Hf₂Mo intermetallic in No. 63, +2% uniaxial strain along [010] | HSE06 | average volume per atom: 20.2 Å³/atom
Co₂NiGe₂ (cobalt nickel germanide) in No. 160, +0.8% uniaxial strain along [11-20] | PBEsol (remark: without LO-TO splitting) | maximum zone-center phonon frequency (no LO-TO splitting): 278 1/cm
InAlP₂ (indium aluminum phosphide) in No. 115, -3% biaxial strain in the (100) plane | LDA | E_strained − E_unstrained: 19.68 meV per atom | ⟨σ_∥⟩ (tension positive): -4.746 GPa
Mn₃Ge (manganese germanide) in No. 139, +1% biaxial strain in the (100) plane | EV93 (remark: not the ground state) | calculated band-gap energy: 0.00 eV; vs measured: unstrained Mn3Ge (phase not stated): band gap = 0 eV (a metal, no gap)
PbCd2Se3 in Imm2 | PBEsol | electron effective mass: 0.35 m_0
MgGa2SeSTe2 in P1 | HLE17 | electron effective mass: 0.28 m_0
Hf₄N (hafnium nitride) in No. 221, -2.25% uniaxial strain along [001] | PBEsol+SOC | lowest zone-centre optic mode frequency (negative when imaginary): 117.7 1/cm
Sr₂TaNO₃ in No. 63 | WC | calculated lowest direct bandgap: 0.945 eV
Zn₂HgAsI₃ in No. 6, +2.4% biaxial strain in the (010) plane | LDA | E_strained − E_unstrained: 4.619 meV per atom | ⟨σ_∥⟩ (tension positive): 0.923 GPa
W₂Mo₂Te₃S₃Se₂ in No. 6 | optB88-vdW (remark: doubtful: it includes the strain energy of another functional's geometry) | ΔE_f: -0.57 eV atom⁻¹
Al₂NP in No. 156, -1% biaxial strain in the (0001) plane | r2SCAN | E_strained − E_unstrained: 2.307 meV per atom | ⟨σ_∥⟩ (tension positive): -2.424 GPa
Zr₄Pd₄Li₃Ag intermetallic in No. 44 | PET-OMat-S (machine-learned potential) (remark: doubtful: the cell and its end members may not have kept one structure) | enthalpy of mixing ΔH_mix from the I4mm end members ZrPdAg and ZrPdLi: -5.365 meV per atom
InGa₄PAs₄ in No. 160, +0.75% biaxial strain in the (0001) plane | PBEsol (remark: without LO-TO splitting) | maximum zone-center phonon frequency (no LO-TO splitting): 350 1/cm
WVSi₂ (tungsten vanadium silicide) in No. 187 | PBEsol+DMFT | maximum long-time d-shell magnetic moment in the paramagnetic phase: 0.263 μ_B | highest instantaneous on-site magnetic moment of the d electrons: 1.896 μ_B | QP mass enhancement: 1.198
MgScPt intermetallic in No. 11 | LDA | calculated band-gap energy: 0.00 eV
RbMg4Sb3 in P4/mmm, at 2 GPa | QSGW | calculated band-gap energy: 1.30 eV